Crystal, Symmetry, System, Functional, Remark, Surface energy per unit area [J/m2]
(10-11)-oriented CoNi surface, "P-3m1, trigonal", d_slab = 4.1 Å, hybrid DFT (HSE06), doubtful: it includes the strain energy of another functional's geometry, 2.06
(100)-oriented SrZn2InGa surface, "Imm2, orthorhombic", d_slab = 8.7 Å, DFT-PBEsol, -, 0.92